Computed values

rev-vdW-DF2 gives the reaction CH2CHCC* → CHCHCC* + H* on Rh(100) (remark: this method missed its lab check) a forward barrier E_a,fwd, referenced to the adsorbed reactant of 0.40 eV.